DFT results

Formula & Symmetry & Case & Theory & Remark & Workfunction [eV] \\
\hline
BaZn$_{2}$AlSn(100) surface & I4mm, tetragonal & 6.9 Å thick film & HSE12+SOC & - & 3.55 \\
Ni5AsTe2 & I4/mmm & sheet, 3 layers & r²SCAN+D3(BJ) & - & 4.25 \\
HfCoGe$_{2}$(101) surface & P4/nmm, tetragonal & 10.4 Å thick film & r²SCAN+rVV10 & - & 4.91 \\
FeCo$_{3}$Ni$_{8}$(10-10) surface & P-31m, trigonal & 3.7 Å thick film & LDA & - & 4.37 \\
TiPt8 & - & (100) film, about 8 Å thick & LDA & - & 5.62 \\
La$_{2}$Ni$_{2}$GeSi(11-20) surface & P-6m2, hexagonal & 4.1 Å thick film & r2SCAN & - & 3.59 \\
Ti$_{2}$Pd$_{2}$AlSb(110) surface & I-42d, tetragonal & 8.5 Å thick film & r2SCAN & - & 4.12 \\
YNi$_{4}$Sb$_{2}$(100) surface & P4$_{2}$/mnm, tetragonal & 7.4 Å thick film & optPBE-vdW & - & 4.62 \\
SrMgZn$_{2}$Si$_{2}$(11-20) surface & P-3m1, trigonal & 8.4 Å thick film & MS-PBEl & - & 3.19 \\
SrMg$_{2}$AuGa(100) surface & I4mm, tetragonal & 6.6 Å thick film & r2SCAN & - & 3.28 \\
MnFe$_{3}$PtPd & - & (110) film, ≈8-Å-thick layer, indices in the ordered crystal's lattice basis & HSE12 & doubtful & 4.64 \\
HfPdAu2 & Pmmn & (001) surface, 15.0 Å film & PBEsol & - & 4.69 \\
L21 ThAu$_{2}$In(110) surface & - & 5.0 Å thick film & HSE06 & - & 3.69 \\
MgSc$_{2}$Ge$_{2}$(101) surface & P4/mbm, tetragonal & 12.0 Å thick film & N12 & - & 3.21 \\
Hf$_{4}$TaN$_{4}$(001) surface & I4/m, tetragonal & 4.5 Å thick film & PBEsol & - & 2.92 \\
CoNi$_{3}$Cu$_{3}$(11-20) surface & R3m, rhombohedral & 4.9 Å thick film & PBEsol & - & 4.57 \\